First-principles data

compound & space group & theory & remark & bulk modulus B$_0$ [GPa] \\
\hline
PtSe & P4$_2$/mmc & r2SCAN & - & 119 \\
Li4BaSr3P4 & C2/m & PET-OMAD-S (machine-learned potential) & - & 43 \\
CuAgGeS2Te & Cm & PET-MAD-S 1.6 (machine-learned potential) & - & 57 \\
ScIrGa2 & Cmcm & PBEsol & - & 132 \\
InGaAlN$_3$ & Cm & PET-OMAD-S (machine-learned potential) & - & 167 \\
BaYPd$_2$Al$_4$ & Amm2 & PBEsol & - & 66 \\
K$_2$CdCl$_4$ & C2/m & PBEsol & - & 17 \\
Rb$_3$AgBr$_2$ & I4/mmm & PBEsol & - & 11 \\
TaV$_3$S$_4$Se$_4$ & P3m1 & rVV10 & - & 47 \\
Mo$_4$CoP & I422 & PET-OMat-S (machine-learned potential) & - & 247 \\
PtTiGeSi & Pmn2$_1$ & MACE-MPA-0 (machine-learned potential) & - & 135 \\
Cu$_2$AgVTe$_4$ & P$\bar{4}$2m & r2SCAN & - & 28 \\
AgIn2Ga & Cm & PBEsol & - & 58 \\
RhCuAl & P$\bar{3}$m1 & SevenNet-0 (machine-learned potential) & doubtful: the cell is unstable against strain in DFT & 166 \\
Ba3BeN2O & P4/mmm & PBEsol & - & 70 \\
ZrTiCuIn & P4mm & MACE-MPA-0 (machine-learned potential) & - & 95 \\